Calculated properties

Task: estimate the transition-state theory with Eckart tunneling on PBE0-D3(BJ)//ωB97X-D3(BJ) result for the gas-phase oxidative addition WCp2 + HBr → WHCp2Br (remark: the same calculation in ωB97M-V missed its lab check on rates; needs a change of spin, so may be far slower; may be far slower at low pressure; a path in another spin may be far faster; strong spin-orbit coupling is left out).
Answer: log10 of the rate constant in cm³ molecule⁻¹ s⁻¹ (100 °C, singlet path, high-pressure limit) -16.3, log10 of the rate constant in cm³ molecule⁻¹ s⁻¹ (200 °C, singlet path, high-pressure limit) -15.7, log10 of the rate constant in cm³ molecule⁻¹ s⁻¹ (300 °C, singlet path, high-pressure limit) -15.3 and log10 of the rate constant in cm³ molecule⁻¹ s⁻¹ (400 °C, singlet path, high-pressure limit) -14.9

Q: What does PBEsol on HSE06 geometries give for Mn on Mg's site in MgO in Fm-3m (charge +1, spin 2, about D4h symmetry, nucleus: O with 5 Mg at 2.08 to 2.10 Å and 1 Mn at 2.16 Å, 2.16 Å from the atom with the most spin, mean of 2 alike)?
A: The isotropic ¹⁷O hyperfine coupling a is -14.2 MHz, the axial ¹⁷O hyperfine coupling b (A∥ = a + 2b) is -2.62 MHz, the quadrupole coupling eQVzz/h of ¹⁷O is -0.66 MHz and the net spin on the atom (in its Voronoi cell) is 0.101 electrons.

Q: What does HSE06 on r2SCAN geometries give for an In atom (bonded to 5 O; 3.46 Å from the defect) at interstitial H (charge -1; as a hydroxyl; nearest metals In at 2.4 Å, In at 2.7 Å, In at 2.8 Å, In at 2.8 Å and Zn at 3.2 Å) in amorphous In-Zn oxide (In:Zn = 5:1) (remark: such values missed their lab check, which had only other elements; a learned potential made the glass; it may ionize in a larger cell; metals trap two of the electrons, and in HSE06 such forms are almost never as stable as charge +1; includes a lasting rearrangement of the glass; the sign means little, as η is near 1)?
A: The quadrupole coupling C_Q of ¹¹⁵In is -112 MHz.

Task: estimate the PBEsol on r2SCAN geometries result for an extra Ni atom in amorphous GeS2 (charge +1, Fermi level at mid-gap, mean over cells' lowest sites) (remark: not checked against measurements; a learned potential made the glass; the guest binds to a flaw of the glass in some cells; charge or spin leaves the guest in some cells).
Answer: solution energy (against bulk Ni) 0.51 eV and solution energy (against a free Ni atom) -4.95 eV

Q: What does ωB97M-V/C-PCM//B3LYP-D4 with no outer waters and a literature proton hydration energy give for the reaction [Sc(C$_4$H$_5$O$_6$)(H$_2$O)$_6$]²⁺ ⇌ [Sc(C$_4$H$_4$O$_6$)(H$_2$O)$_4$]⁺ + 2 H$_2$O + H⁺ in aqueous solution (ligand, in any protonation state: L-tartrate) (remark: the same calculation in ωB97M-V/SMD missed its lab check)?
A: The pKa at 25 °C is -8.5.

Task: estimate the PW6B95-D3(BJ)//ωB97X-D3(BJ) result for gaseous CoCl2(CO)3.
Answer: energy of the quartet relative to the doublet 18.9 kJ/mol

Q: What does harmonic transition-state theory on RPBE//rev-vdW-DF2 give for the reaction Cu(dmap)2* → Cu(dmap)* + dmap* on Al-terminated θ-CuAl2(001) precovered with 5.5 C2H5 per nm² (1.83 nm² cell, dmap: 1-dimethylamino-2-propoxide) (remark: the surface itself rearranges; the layer rearranges into a higher form than its reference, and a lower one may exist; an adsorbed state may be short-lived; it may split as it lands; may be too fast, as any rise to the separated fragments isn't counted; the reactant is unbound in this method, so this means little)?
A: The log10 of the forward rate constant in s⁻¹ (200 °C) is 6.5, the log10 of the forward rate constant in s⁻¹ (300 °C) is 7.5 and the log10 of the forward rate constant in s⁻¹ (400 °C) is 8.2.

Task: estimate the r2SCAN on HSE06 geometries result for the Zr$_\text{Hf}$–C$_\text{O}$ pair in monoclinic hafnium oxide in P2$_1$/c, monoclinic (charge -1, spin 1/2, on the O site with 4 Hf at a mean 2.20 Å, about C1 symmetry, nucleus: O with 3 Hf at 2.12 to 2.28 Å and 1 Zr at 2.29 Å, 2.69 Å from the atom with the most spin) (remark: this charge is never the stable one).
Answer: quadrupole coupling eQVzz/h of ¹⁷O -0.85 MHz and net spin on the atom (in its Voronoi cell) 0.035 electrons

Task: estimate the PBEsol ΔSCF on r2SCAN+rVV10 geometries result for an S atom (in HNiS; bonded to H and Ni; accepting an H bond from O) of the adsorbed product of the step O-Ni(C5H5)* + H2S → O-Ni(SH)* + CpH (earlier: NiCp2 binds at O-H and loses Cp as CpH) on OH-terminated α-cristobalite SiO$_2$(101) bearing 4.9 single Si–OH groups per square nanometer (surface coverage 0.61 nm⁻²) (remark: not checked against measurements; the product may have lower forms).
Answer: core-level S 2p3/2 binding-energy shift (relative to S bonded to 2 H in gaseous H2S) -1.62 eV

Q: What does RPBE//rev-vdW-DF2 give for the reaction MoCp2Cl2(g) + 6 HCHO(g) → Mo(s) + 5 C2H2(g) + 6 CO(g) + 5 H2(g) + 2 HCl(g) (remark: this method missed its lab check, putting depositions too far uphill)?
A: The electronic reaction energy is 12.22 eV, the reaction free energy with each gas at 1 bar (200 °C) is 3.00 eV, the reaction free energy with each gas at 1 bar (300 °C) is 1.39 eV and the reaction free energy with each gas at 1 bar (400 °C) is -0.23 eV.

Q: What does r2SCAN ΔSCF on r2SCAN+rVV10 geometries give for an F atom (in F5W; bonded to W; F-W 1.87 Å) of the adsorbed product of the step WF6 → WF5* + F* on bare wurtzite ZnO(10-10) (coverage 0.75 per nm²) (remark: its lab check passed, but had no case like this; the product may have lower forms; less sure, as electrons probably drifted into a level that the hole pulls down)?
A: The core-level F 1s binding energy (from the vacuum level of the adsorbate-free surface, calibrated to one measured line) is 690.22 eV.

Q: What does r2SCAN+rVV10 give for the reaction B(CH3)3(g) → B(CH3)2* + CH3* (dissociative adsorption) at neighbouring atoms of two dimers in one row (bare Si and bare Si) on Si(001)-(2×1):H surface, apart from the reacting sites (A = 2.36 nm² per surface cell)?
A: The zero-point correction to the activation barrier (from the adsorbed state) is 0.01 eV, the zero-point correction to the transition-state energy (relative to the separated reactants) is -0.04 eV, the zero-point correction to the adsorption energy before reaction is -0.05 eV and the zero-point correction to the reaction energy (from the separated reactants to the product) is 0.01 eV.

Task: estimate the LDA on r2SCAN+rVV10 geometries result for a shorted FeCAP made of (001)-oriented Pca21 ZrO$_2$ and Mo(110) electrodes (8 cation planes thick, bcc Mo strained to fit the film, abrupt single-domain model, polarization counted from cubic fluorite, with 1/2 O removed and 1/2 N added for each outermost cation at its top interface) (remark: not checked against measurements; such voltages were far off in lab checks, mostly with the wrong sign).
Answer: built-in voltage (top electron barrier minus bottom, at zero displacement field) -0.37 V

Q: What does binary-encounter-Bethe (BEB) theory on G0W0 levels//ωB97X-D3(BJ) give for gaseous SiCl2(OiPr) (name: dichloro(isopropoxo)silicon) (remark: not checked against measurements)?
A: The total electron-impact ionization cross section at 10 eV is 0.128 Å², the total electron-impact ionization cross section at 12 eV is 0.395 Å², the total electron-impact ionization cross section at 15 eV is 2.33 Å², the total electron-impact ionization cross section at 20 eV is 6.86 Å², the total electron-impact ionization cross section at 30 eV is 13.4 Å² and the total electron-impact ionization cross section at 50 eV is 18.7 Å².

Q: What does r2SCAN give for a Ga atom (with a share of the trapped electrons; neighbours O at 1.90, 1.93 and 1.94 Å; nearest metal Ga at 2.63 Å; 1.68 Å from the defect) at an O vacancy (charge 0; the missing O was bonded to 3 Ga; nearest metals Ga at 1.6 Å, Ga at 1.7 Å, Ga at 2.3 Å, Ga at 3.2 Å and Ga at 3.3 Å) in amorphous gallium zinc oxide with an atomic Ga:Zn ratio of 5:1 (remark: not checked against measurements; a learned potential made the glass; includes a lasting rearrangement of the glass; with the core hole its sign may differ)?
A: The initial-state Ga 1s binding-energy shift (relative to its element's mean in the defect-free film) is 0.18 eV and the initial-state Ga 1s binding-energy shift (relative to the same atom without the defect) is -0.03 eV.

Q: What does r2SCAN+rVV10 give for a 3-atom Ti cluster on bare RuAl(110) (lowest form found, unreacted with the surface) (remark: this method missed its lab check; the program warned about an electronic state; the slab's magnetism may be an artefact)?
A: The binding energy per atom against isolated adatoms (positive if bound) is -0.20 eV, the energy to detach one atom as an isolated adatom is -0.42 eV, the energy per atom relative to the bulk metal is -0.53 eV and the binding energy per atom against free atoms (positive if bound) is 5.40 eV.

Q: What does PBEsol on r2SCAN geometries give for Zr$_\text{Al}$ in scandium trialuminide (Al$_3$Sc) in Pm$\bar{3}$m, cubic (chemical potentials bounded by the elemental phases or spontaneous vacancy formation, competing compounds not considered) (remark: not checked against measurements)?
A: The solution energy (Al-rich, Zr from bulk Zr) is 1.11 eV and the solution energy (Sc-rich, Zr from bulk Zr) is 0.48 eV.

Q: What does r2SCAN with HSE06 band edges give for Ti$_\text{Dy}$ in dysprosium oxide (Dy$_2$O$_3$) in Ia$\bar{3}$, cubic (Wyckoff 8a site with 6 O neighbours, mean distance 2.28 Å, chemical potentials set to the elemental phases) (remark: the guest's 4f shell is frozen; not checked against measurements)?
A: The formation energy with Fermi level in mid gap is 1.07 eV.

Q: What does r2SCAN give for O migration along the N-terminated Ir(111)/TiN(111) coincidence interface (surface cell ratio 16:13, misorientation 13.9°, ε1 = 0.8% and ε2 = 0.8% in TiN) (remark: this method missed its lab check; an idealized interface; metastable, as the host can rebuild around the defect; some host atoms leave their sites in the lowest form)?
A: The migration barrier of the interstitial O (along [-101]) is 1.75 eV and the migration barrier of the interstitial O (along [1-21]) is 1.75 eV.

Task: estimate the r2SCAN+rVV10 result for Ruddlesden-Popper Sr5Ti4O13 with 2 Ba for Sr in 2 formula units (lowest arrangement found, stress-free, space group Cm, the ideal Ruddlesden-Popper cell's axes a ≤ b) (remark: not checked against measurements; functionals disagree on whether it's polar; the cell is polar, so this may be a frozen ferroelectric's response; includes local shifts around the defects).
Answer: ionic polarization from formal charges 4.6 μC/cm²

Task: estimate the binary-encounter-Bethe (BEB) theory on G0W0 levels//ωB97X-D3(BJ) result for gaseous C2F5I (name: pentafluoroiodoethane) (remark: this method missed its lab check).
Answer: peak total electron-impact ionization cross section 13.1 Å²

Q: What does r2SCAN give for the F$_\text{i}$–Si$_\text{Zr}$ pair in m-zirconia (charge -1, C1 symmetry, atom: the defect's Si, with 1 F, 3 O and 1 Zr as neighbours)?
A: The single-atom (Einstein) wavenumber (stiffest axis, with all other atoms held) is 778 cm-1, the single-atom (Einstein) wavenumber (middle axis, with all other atoms held) is 717 cm-1 and the single-atom (Einstein) wavenumber (softest axis, with all other atoms held) is 638 cm-1.

Q: What does DD-PBE0 on HSE06 geometries give for Mn$_\text{Si}$ in sinoite (disilicon dinitride oxide) (charge -2, spin 5/2, about C1 symmetry, nucleus: Si with 1 O at 1.64 Å and 3 N at 1.64 to 1.75 Å, 3.21 Å from the atom with the most spin) (remark: the isotropic part lacks core polarization)?
A: The isotropic ²⁹Si hyperfine coupling a is -3.16 MHz and the axial ²⁹Si hyperfine coupling b (A∥ = a + 2b) is -0.44 MHz.

Q: What does HSE06 on r2SCAN geometries give for a Ga atom (bonded to 4 O; 2.39 Å from the defect) at interstitial H (charge +1; as a hydroxyl; nearest metals Ga at 2.4 Å, Ga at 2.5 Å, Ga at 2.6 Å, Ga at 2.8 Å and Ga at 3.1 Å) in amorphous indium gallium oxide with an atomic In:Ga ratio of 1:5 (remark: such values missed their lab check; a learned potential made the glass; includes a lasting rearrangement of the glass)?
A: The quadrupole coupling C_Q of ⁷¹Ga is -18.2 MHz.

Task: estimate the RPBE//rev-vdW-DF2 result for the dissociation of adsorbed H$_2$ into 2 adsorbed H on Al/Rh-terminated RhAl(110) precovered with H at 13.8 atoms/nm² (in-plane cell area 1.01 nm²) (remark: not checked against measurements).
Answer: reaction energy (each species adsorbed separately) 0.13 eV

Q: What does RPBE ΔSCF on r2SCAN+rVV10 geometries give for an O atom (in C10H14CuO4; bonded to C, and to Cu of the surface; one of 2 alike) of the adsorbed product of the step Cu(acac)2 → Cu(acac)* + acac* on bare Cu(111) (coverage 1.14 per nm²) (remark: not checked against measurements; the product may have lower forms)?
A: The core-level O 1s binding-energy shift (relative to O bonded to 2 H in gaseous H2O, after adding the adsorbate-free surface's work function) is -4.47 eV.

Task: estimate the HSE06 result for the C interstitial near the SiO$_2$/4H-SiC(1$\bar{1}$00) interface (0.6 Å deep in a-SiO$_2$ from interface 2, 1 O + 1 Si bonded in charge state +2, 3 Si bonded in charge state -2) (remark: one site in one model; includes a wider rearrangement of the stack; this method missed its lab check).
Answer: effective correlation energy U (charge 0) 2.17 eV

Task: estimate the r2SCAN on HSE06 geometries result for Mg on Ti's site next to N on O's site in anatase TiO2 in I41/amd (charge 0, spin 1/2, about Cs symmetry, nucleus: O with 3 Ti at 1.91 to 1.99 Å, 2.69 Å from the atom with the most spin, mean of 2 alike).
Answer: quadrupole coupling eQVzz/h of ¹⁷O -0.80 MHz and net spin on the atom (in its Voronoi cell) 0.017 electrons

Task: estimate the harmonic transition-state theory on RPBE//rev-vdW-DF2 result for Ir(cyclo[C(CHCH$_3$)CHCHCHCH])* → Ir* + cyclo[C(CHCH$_3$)CHCHCHCH]* on Ir(111) with 3.9 N/nm² preadsorbed (in-plane cell area 1.03 nm²) (remark: DFT didn't follow the whole path).
Answer: log10 of the forward rate constant in s⁻¹ (200 °C) -17.2, log10 of the forward rate constant in s⁻¹ (300 °C) -12.0, log10 of the forward rate constant in s⁻¹ (400 °C) -8.3 and log10 of the backward rate constant in s⁻¹ (300 °C, per site at unit coverages) -4.3

Q: What does LAK on r2SCAN geometries give for an O atom (bonded to 1 In, 2 Ga and 1 Zn; 3.35 Å from the defect) at an O vacancy holding two H (charge +2; as one H on metal and a hydroxyl; the missing O was bonded to 2 In, 1 Ga and 1 Zn; nearest metals Zn at 2.0 Å, In at 2.2 Å, In at 2.3 Å, Ga at 2.5 Å and In at 3.4 Å) in amorphous 1:2:1 indium-gallium-zinc oxide (remark: such values missed their lab check; a learned potential made the glass)?
A: The quadrupole coupling C_Q of ¹⁷O is -1.97 MHz.

Task: estimate the PBEsol result for the band of the bend of OH bonded to Ga and In (mixed with the bend of OH bonded to two Zn; the 4th highest in wavenumber of 4 such; 2 modes per cell) at the reacting site before the step O-SiH2(NEt2)* + H2O → O-SiH2(OH)* + HNEt2 (earlier: SiH2(NEt2)2 binds at O-H and loses NEt2 as HNEt2) on amorphous InGaZnO4 with 6.9 OH per nm² (1.2 nm² cell) (remark: not checked against measurements; one small patch, and a learned potential made the glass).
Answer: infrared intensity (per cell, field normal to the surface) 9.5 km/mol

Task: estimate the harmonic transition-state theory on RPBE//rev-vdW-DF2 result for loss of one H atom from adsorbed Si$_3$H$_8$ to the surface, forming SiH$_3$SiHSiH$_3$* and H*, on Si-terminated Mo$_5$Si$_3$(110) (remark: it probably has a faster way to split; a reactant or product has no intact minimum).
Answer: log10 of the backward rate constant in s⁻¹ (300 °C, per site at unit coverages) -0.3